DFT results

compound & case & functional & remark & result \\
\hline
amorphous In-Ga oxide (In:Ga = 2:1) & O atom (bonded to 4 In; 3.08 Å from the defect) at interstitial H (charge +1; as a hydroxyl; nearest metals In at 2.3 Å, In at 2.5 Å, In at 2.8 Å, In at 2.8 Å and In at 2.8 Å) & r²SCAN & such values missed their lab check; a learned potential made the glass & oxygen-17 quadrupolar coupling C_Q 1.29 MHz; quadrupolar asymmetry parameter η_Q 0.63 \\
In-Ga-O in the amorphous phase (In:Ga at. ratio 1:2) & O atom (bonded to 1 In and 2 Ga; 3.44 Å from the defect) at interstitial H (charge -1; as H on metal; nearest metals Ga at 1.7 Å, In at 1.9 Å, In at 2.4 Å, Ga at 2.9 Å and Ga at 3.4 Å) & LAK on r²SCAN geometries & such values missed their lab check; a learned potential made the glass; usually not the lowest form at this charge & oxygen-17 quadrupolar coupling C_Q 4.63 MHz \\